First-principles data

formula & space group & system & theory & remark & Cl–P separation in the most stable configuration found [Å] \\
\hline
Cu & Fm$\bar{3}$m, cubic & pair of substitutional Cl and P atoms on the Cu sublattice, 108-site supercell & r2SCAN & the two sharing one site, which wasn't tried, may be lower & 3.09 \\